DFT results

With vdW-DF-C09, we obtain for neutral sodium on the tin site (Na(Sn)) in Na10 Sn12 Sr1 (space group I4̄3m) (46-atom cell) a computed energy gap between occupied and unoccupied states of 0.000 eV. Calculations on neutral arsenic on the indium site (As(In)) (site 2 of 3) in As1 In6 N5 (space group P31m) (36-atom cell) with DFT (PBEsol) yield a computed energy gap between occupied and unoccupied states of 0.000 eV. With HSE06 hybrid DFT, we obtain for In substituting for Nb in Nb3Al2C (space group P4132) (1 in 12) a computed energy gap between occupied and unoccupied states of 0.000 eV. With DFT (PBEsol), we obtain for Ga20 P15 Sb6 Sn1 (space group Cm) a computed energy gap between occupied and unoccupied states of 0.000 eV. With r²SCAN+rVV10, we obtain for ordered HgS₀.₂₅Te₀.₇₅ (space group P4̄m2) a computed energy gap between occupied and unoccupied states of 0.000 eV. Calculations on a neutral S vacancy (site 2 of 6) in Hf3Zr2S6Se4 (space group P3m1) (45-atom cell) with DFT-LDA yield a computed energy gap between occupied and unoccupied states of 0.000 eV. With HSE06+D3(BJ), we obtain for a neutral vacancy on the scandium sublattice (V(Sc)) (next to 3 Se and 3 Te) in Sb1 Sc1 Se2 Te1 (space group P1) (40-atom cell) a computed energy gap between occupied and unoccupied states of 0.000 eV. Calculations on a neutral vacancy on the selenium sublattice (V(Se)) in lead(II) selenide (space group P3̄m1) (36-atom cell) with DFT (PBEsol) yield a computed energy gap between occupied and unoccupied states of 0.088 eV. With rSCAN, we obtain for a neutral vacancy on the carbon sublattice (V(C)) (site 4 of 6) in C3 Pb1 Si2 (space group P3m1) (36-atom cell) a computed energy gap between occupied and unoccupied states of 0.000 eV. With DFT (PBEsol), we obtain for arsenic substituting for oxygen (As(O)) (site 3 of 3) in Ba2 F4 O3 W1 (space group Cc) (1 in 12) a computed energy gap between occupied and unoccupied states of 0.693 eV. With r2SCAN meta-GGA, we obtain for W substituting for Zr in cubic BaZrO3 (space group Pm-3m) (1 in 8) (remark: doubtful: the run may have ended in a false, metastable or unconverged electronic or spin state) a computed energy gap between occupied and unoccupied states of 0.000 eV. With DSH, we obtain for gallium substituting for niobium (Ga(Nb)) (3-fold site) in Ba5 Nb4 O15 (space group P3̄m1) (1 in 4) a computed energy gap between occupied and unoccupied states of 2.322 eV, a total magnetization of the cell of 2 μB and a largest local spin magnetic moment μ_spin of 0.606 μB. Calculations on a neutral vacancy on the phosphorus sublattice (V(P)) (site 1 of 2) in Au1 P5 Sr8 (space group I4̄) (28-atom cell) with HSE06 hybrid DFT yield a computed energy gap between occupied and unoccupied states of 0.000 eV, a total magnetization of the cell of 1 μB and a largest local spin magnetic moment μ_spin of 0.107 μB. With DFT-LDA, we obtain for antimony substituting for tungsten (Sb(W)) in ordered W₀.₂₅Mo₀.₇₅Se₂ (space group P6̄m2) (1 in 4) a computed energy gap between occupied and unoccupied states of 0.000 eV. With rVV10, we obtain for indium substituting for hafnium (In(Hf)) (site 2 of 4) in Hf4 S3 Se7 Sn1 (space group P3m1) (1 in 12) a computed energy gap between occupied and unoccupied states of 0.000 eV. With HISS, we obtain for a neutral vacancy on the fluorine sublattice (V(F)) (site 1 of 3) in cryolite-type sodium hexafluoroferrate(III) (40-atom cell) a computed energy gap between occupied and unoccupied states of 1.026 eV, a total magnetization of the cell of 19 μB and a largest local spin magnetic moment μ_spin of 4.324 μB.